Computed values

interstitial O₂ in a-InGaZnO₄ (cooling rate 270 K/ps), charge -1, as a superoxide ion, with O bonded to In at 2.57 Å, In at 2.58 Å, and O bonded to Zn at 2.27 Å, In at 2.37 Å; r2SCAN meta-GGA (remark: a learned potential made the glass); O-O bond length 1.331 Å; highest harmonic wavenumber of the defect's atoms, with the host held 1147 cm-1; mean Bader charge of that O -0.41 e